ωB97X-D3(BJ) gives the transition state of the gas-phase protolysis BCl3 + PH3 → BCl2PH2 + HCl (singlet path) a length of the B-Cl bond being cleaved of 2.24 Å, a Mayer bond order of the scissile boron–chlorine bond of 0.59, a length of the H-P bond being cleaved of 1.70 Å, a Mayer bond order of the scissile hydrogen–phosphorus bond of 0.47, a r(B–P) for the bond being formed of 1.96 Å and a Mayer bond order (MBO) of the B–P bond being formed of 0.95.